DD-r2SCAN + one-dimensional multiphonon theory with HSE06 coupling predicts that a nearest-neighbor Ge_Ga–Nᵢ pair in wurtzite GaN in P6₃mc, No. 186 (total magnetization (μB): 1 for q = +1, 0 for q = 0) (remark: from an extrapolated curve; such values missed their lab check badly, and real capture can be far faster) has a hole trapping cross-section at 300 K, direct multiphonon mechanism, trap charge 0 before capture of 1.1e-19 cm². HSE06 + one-dimensional multiphonon theory gives the Te_O defect in α-Al₂O₃ in R3̄c, No. 167 (total magnetization (μB): 1 for q = -1, 0 for q = -2) (remark: one charge is never the lowest (negative U); such values missed their lab check badly, and real capture can be far faster) a direct MPE electron capture cross section at 300 K (initial charge -1) of 1.5e-18 cm², a direct MPE electron capture cross section at 150 K (initial charge -1) of 8.3e-20 cm², a direct MPE electron capture cross section at 450 K (initial charge -1) of 1.1e-17 cm², an electron capture coefficient C_n at 300 K by direct multiphonon capture, initial charge state -1 of 2.9e-11 cm³/s and an E_σ for electron capture near 300 K, initial charge state q = -1 of 0.13 eV. HSE06 + one-dimensional multiphonon theory predicts that a nearest-neighbor C_Si–Te_Si pair in diamond cubic Si (total magnetization (μB): 1 for q = +1, 0 for q = 0) (remark: from an extrapolated curve; other routes probably dominate; such values missed their lab check badly, and real capture can be far faster) has a direct MPE electron capture cross section at 300 K (initial charge +1) of 7e-19 cm², a direct MPE electron capture cross section at 150 K (initial charge +1) of 1.1e-19 cm², a direct MPE electron capture cross section at 450 K (initial charge +1) of 4e-18 cm², an electron capture coefficient C_n at 300 K by direct multiphonon capture, initial charge state +1 of 1.5e-11 cm³/s and an E_σ for electron capture near 300 K, initial charge state q = +1 of 0.10 eV. r2SCAN + one-dimensional multiphonon theory with HSE06 coupling gives the Hᵢ defect in 3C-SiC in F4̄3m, No. 216 (net spin moment: 1 μB for charge 0, 0 μB for charge -1, metastable defect configuration for charge 0) (remark: one charge is never the lowest (negative U); such values missed their lab check badly, and real capture can be far faster) a direct MPE electron capture cross section at 300 K (initial charge 0) of 8.6e-16 cm².